Simulation summary

rVV10 gives CrGa2S4 [P-3m1] (+1.5% biaxial strain in the (0001) plane) a magnetic moment of 0.50 Bohr magnetons per atom.